First-principles data

Within r2SCAN+rVV10, HNEt2 adsorbed on Si0.5Ge0.5(100)-(2×1), with one H on each dimer atom (non-dissociative adsorption, θ = 0.82 nm⁻²) (remark: one random arrangement of the alloy) is found to have a shortest nonbonded distance from adsorbate H to surface H of 2.18 Å.
the electron-induced loss of a singly charged hydrogen cation from gas-phase GeHCl leaving neutral GeCl and 2 free electrons was studied in PBE0-D3(BJ)//ωB97X-D3(BJ) (remark: not checked against measurements), where its thermochemical threshold energy at 0 K equals 16.31 eV.
An O atom (neighbours Zn at 1.86 Å (which has 3 O), Ga at 1.87 Å (4 O), Ga at 1.91 Å (4 O); 2.46 Å from the defect) at an O vacancy (charge 0; the missing O was bonded to 2 Ga and 2 Zn; nearest metals Ga at 1.4 Å, Zn at 1.6 Å, Zn at 2.3 Å, Ga at 2.4 Å and Zn at 3.5 Å) in am-InGaZnO4 was studied in HSE06 ΔSCF on r2SCAN geometries (remark: not checked against measurements; a learned potential made the glass), where its core-level O 1s binding-energy shift (relative to its element's mean in the defect-free film) equals 0.99 eV.
the gas-phase reaction between WOCl4 and SiCl2 yielding the insertion product WO(SiCl3)Cl3 was studied in ωB97X-D3(BJ), where its Hirshfeld charge on the W in the product equals 0.58 e and its Hirshfeld charge on the Si in the product equals 0.21 e.
Within PBEsol on HSE06 geometries, a zirconium-on-silicon substitution in beta-Si3N4 (net charge -1, electron spin 1/2, roughly Cs local symmetry) is found to have a net spin on all the N atoms of 0.29 electrons, a net spin on all the Si atoms of 0.28 electrons and a net spin on all the Zr atoms of 0.43 electrons.
Zr on Co's site in CoSi (P213) was studied in r2SCAN (remark: it's magnetic in only some functionals), where its relaxation volume (216-site supercell) equals 17.7 Å³, its distance from the defect atom to the nearest Si atom equals 2.51 Å, its displacement of the Zr defect atom from the center of its site equals 0.07 Å and its Bader charge of the Zr defect atom equals 1.38 e.
the isolated neutral Mg–Si diatomic system (lowest electronic state found, classical scattering, repulsive part of the potential, vs. center-of-mass energy) was studied in scalar-relativistic PBE0 (remark: not checked against measurements), where its momentum-transfer cross section (at 100 eV) equals 2.54 Å², its momentum-transfer cross section (at 300 eV) equals 1.38 Å², its momentum-transfer cross section (at 1000 eV) equals 0.603 Å² and its momentum-transfer cross section (at 3000 eV) equals 0.237 Å².
Within binary-encounter-Bethe (BEB) theory on Hartree-Fock orbitals with an ωB97M-V threshold, gaseous SbEtCl2 (name: dichloro(ethyl)antimony) (remark: not checked against measurements) is found to have a total electron-impact ionization cross section at 10 eV of 0.107 Å², a total electron-impact ionization cross section at 12 eV of 0.506 Å², a total electron-impact ionization cross section at 15 eV of 2.25 Å², a total electron-impact ionization cross section at 20 eV of 6.05 Å², a total electron-impact ionization cross section at 30 eV of 11.2 Å² and a total electron-impact ionization cross section at 50 eV of 15.1 Å².
The reaction SiH4(g) → SiH3* + H* (dissociative adsorption; SiH3 goes to the N atom and H to the Ga atom) at two top atoms that surface each other across a trough (bare Ga and bare N) on clean (10-10) surface of GaN (lateral cell area of 1.32 nm²) was studied in ωB97M-V//r2SCAN+rVV10 (remark: not checked against measurements), where its adsorption energy before reaction (negative if bound) equals -0.49 eV and its reaction energy (from the separated reactants to the product) equals -1.93 eV.
pyridine adsorbed on α-cristobalite SiO2(101) with 4.9 F per nm² (coverage 0.61 per nm², intact) was studied in RPA@PBEsol//r2SCAN+rVV10 (remark: not checked against measurements), where its adsorption energy (negative if bound) equals -0.43 eV.
Within B2GP-PLYP-D3(BJ)//ωB97X-D3(BJ), the gas-phase EI fragmentation SnCl3(NC4H8) + e⁻ → [NC4H8]⁺ (rearrangement ion) + SnCl3 + 2e⁻ (ligand: pyrrolidino) (remark: not checked against measurements) is found to have a thermochemical threshold energy at 0 K of 7.73 eV.
Within HISS, oxygen interstitial close to the amorphous HfO2/amorphous In3GaZn2O8 interface (0.4 Å into the amorphous In3GaZn2O8 from interface 1, bonded to 1 Hf + 1 O + 2 Zn at charge 0, bonded to 2 In + 2 Zn at charge -2) (remark: one site in one model; not converged with the cell's size; the same calculation in HSE06 missed its lab check) is found to have a transition level above valence band of amorphous In3GaZn2O8 (0/-2) of 2.01 eV.